Computed values

rVV10 gives Sb2SSe2 (C2/m) a mean Sb NN distance of 2.670 Å.